First-principles data

## rhombohedral ordered Sn0.75Ge0.25Te (R3m)
r2SCAN + spin-orbit coupling results
valence spin splitting: 17 meV
valence spin splitting coefficient α: 0.45 eV Å
conduction spin splitting: 39 meV
conduction spin splitting coefficient α: 1.1 eV Å

## Sr2Sn(OH)8 (P21/c)
r2SCAN + spin-orbit coupling results
valence spin splitting: 0.00 meV
valence spin splitting coefficient α: 0.00 eV Å
conduction spin splitting: 0.00 meV
conduction spin splitting coefficient α: 0.00 eV Å

## orthorhombic BeZnS2 (Pmn21)
r2SCAN + spin-orbit coupling results
valence spin splitting: 0.00 meV
conduction spin splitting: 0.00 meV

## BaTeO3 (P21)
r2SCAN + spin-orbit coupling results
valence spin splitting: 3 meV
conduction spin splitting: 21 meV
conduction spin splitting coefficient α: 0.23 eV Å

## Tl2CaPbO6 (R3)
r2SCAN + spin-orbit coupling results
valence spin splitting: 14 meV
valence spin splitting coefficient α: 0.06 eV Å
conduction spin splitting: 0.00 meV
conduction spin splitting coefficient α: 0.15 eV Å

## gamma-TeO2 (P212121)
r2SCAN + spin-orbit coupling results
valence spin splitting: 3 meV
conduction spin splitting: 130 meV

## monoclinic Lu2PbF8 (C2/m)
r2SCAN + spin-orbit coupling results
valence spin splitting: 0.00 meV
valence spin splitting coefficient α: 0.00 eV Å
conduction spin splitting: 0.00 meV
conduction spin splitting coefficient α: 0.00 eV Å

## Ac4O2S3F2 (P-3m1)
r2SCAN + spin-orbit coupling results
valence spin splitting: 0.00 meV
valence spin splitting coefficient α: 0.00 eV Å
conduction spin splitting: 0.00 meV
conduction spin splitting coefficient α: 0.00 eV Å

## monoclinic SnN2F2 (Cm)
r2SCAN + spin-orbit coupling results
valence spin splitting: 13 meV
conduction spin splitting: 0.00 meV
conduction spin splitting coefficient α: 0.10 eV Å

## TeSe3O9 (Cc)
r2SCAN + spin-orbit coupling results
valence spin splitting: 0.00 meV
conduction spin splitting: 9 meV
conduction spin splitting coefficient α: 0.08 eV Å

## tetragonal RaTe3 (P-421m)
r2SCAN + spin-orbit coupling results
valence spin splitting: 2 meV
valence spin splitting coefficient α: 0.13 eV Å
conduction spin splitting: 35 meV
conduction spin splitting coefficient α: 0.59 eV Å

## orthorhombic YLi5S4 (Immm)
r2SCAN + spin-orbit coupling results
valence spin splitting: 0.00 meV
valence spin splitting coefficient α: 0.00 eV Å
conduction spin splitting: 0.00 meV
conduction spin splitting coefficient α: 0.00 eV Å

## YAgTeSe (P21)
r2SCAN + spin-orbit coupling results
valence spin splitting: 7 meV
valence spin splitting coefficient α: 0.26 eV Å
conduction spin splitting: 8 meV

## trigonal TaTlO3 (P-31c)
r2SCAN + spin-orbit coupling results
valence spin splitting: 0.00 meV
valence spin splitting coefficient α: 0.00 eV Å
conduction spin splitting: 0.00 meV
conduction spin splitting coefficient α: 0.00 eV Å

## orthorhombic ZnLa2S4 (Pnma)
r2SCAN + spin-orbit coupling results
valence spin splitting: 0.00 meV
valence spin splitting coefficient α: 0.00 eV Å
conduction spin splitting: 0.00 meV
conduction spin splitting coefficient α: 0.00 eV Å

## monoclinic SnKS4 (P21/c)
r2SCAN + spin-orbit coupling results
valence spin splitting: 0.00 meV
valence spin splitting coefficient α: 0.00 eV Å
conduction spin splitting: 0.00 meV
conduction spin splitting coefficient α: 0.00 eV Å

## monoclinic C13H24N2O (P2/c)
r2SCAN + spin-orbit coupling results
valence spin splitting: 0.00 meV
valence spin splitting coefficient α: 0.00 eV Å
conduction spin splitting: 0.00 meV
conduction spin splitting coefficient α: 0.00 eV Å

## monoclinic CsSbSiS4 (P21/m)
r2SCAN + spin-orbit coupling results
valence spin splitting: 0.00 meV
valence spin splitting coefficient α: 0.00 eV Å
conduction spin splitting: 0.00 meV
conduction spin splitting coefficient α: 0.00 eV Å

## triclinic C10H16BrN2S4Sb (P-1)
r2SCAN + spin-orbit coupling results
valence spin splitting: 0.00 meV
valence spin splitting coefficient α: 0.00 eV Å
conduction spin splitting: 0.00 meV
conduction spin splitting coefficient α: 0.00 eV Å

## TlGaF4 (C2/c)
r2SCAN + spin-orbit coupling results
valence spin splitting: 0.00 meV
valence spin splitting coefficient α: 0.00 eV Å
conduction spin splitting: 0.00 meV
conduction spin splitting coefficient α: 0.00 eV Å

## monoclinic PdHg2Cs2Cl8 (C2/m)
r2SCAN + spin-orbit coupling results
valence spin splitting: 0.00 meV
valence spin splitting coefficient α: 0.00 eV Å
conduction spin splitting: 0.00 meV
conduction spin splitting coefficient α: 0.00 eV Å

## orthorhombic TaSr3P3O (Pnma)
r2SCAN + spin-orbit coupling results
valence spin splitting: 0.00 meV
valence spin splitting coefficient α: 0.00 eV Å
conduction spin splitting: 0.00 meV
conduction spin splitting coefficient α: 0.00 eV Å

## triclinic C2H9N4O5P (P-1)
r2SCAN + spin-orbit coupling results
valence spin splitting: 0.00 meV
valence spin splitting coefficient α: 0.00 eV Å
conduction spin splitting: 0.00 meV
conduction spin splitting coefficient α: 0.00 eV Å

## 2H-GaAgO2
r2SCAN + spin-orbit coupling results
valence spin splitting: 0.00 meV
valence spin splitting coefficient α: 0.00 eV Å
conduction spin splitting: 0.00 meV
conduction spin splitting coefficient α: 0.00 eV Å

## Sb2Si3O9 (P63/m)
r2SCAN + spin-orbit coupling results
valence spin splitting: 0.00 meV
valence spin splitting coefficient α: 0.00 eV Å
conduction spin splitting: 0.00 meV
conduction spin splitting coefficient α: 0.00 eV Å

## rhombohedral Pb2GeI6 (R-3m)
r2SCAN + spin-orbit coupling results
valence spin splitting: 0.00 meV
valence spin splitting coefficient α: 0.00 eV Å
conduction spin splitting: 0.00 meV
conduction spin splitting coefficient α: 0.00 eV Å

## BaSr3Ti4O12 (P4/mmm)
r2SCAN + spin-orbit coupling results
valence spin splitting: 0.00 meV
valence spin splitting coefficient α: 0.00 eV Å
conduction spin splitting: 0.00 meV
conduction spin splitting coefficient α: 0.00 eV Å

## triclinic C13H13NO3 (P-1)
r2SCAN + spin-orbit coupling results
valence spin splitting: 0.00 meV
valence spin splitting coefficient α: 0.00 eV Å
conduction spin splitting: 0.00 meV
conduction spin splitting coefficient α: 0.00 eV Å

## C15H22AlNO (P-1)
r2SCAN + spin-orbit coupling results
valence spin splitting: 0.00 meV
valence spin splitting coefficient α: 0.00 eV Å
conduction spin splitting: 0.00 meV
conduction spin splitting coefficient α: 0.00 eV Å

## monoclinic Zn2MgNa2Se4 (C2/m)
r2SCAN + spin-orbit coupling results
valence spin splitting: 0.00 meV
valence spin splitting coefficient α: 0.00 eV Å
conduction spin splitting: 0.00 meV
conduction spin splitting coefficient α: 0.00 eV Å

## orthorhombic AgC3O4N (Pbca)
r2SCAN + spin-orbit coupling results
valence spin splitting: 0.00 meV
valence spin splitting coefficient α: 0.00 eV Å
conduction spin splitting: 0.00 meV
conduction spin splitting coefficient α: 0.00 eV Å

## monoclinic SrNaPS4 (P21/m)
r2SCAN + spin-orbit coupling results
valence spin splitting: 0.00 meV
valence spin splitting coefficient α: 0.00 eV Å
conduction spin splitting: 0.00 meV
conduction spin splitting coefficient α: 0.00 eV Å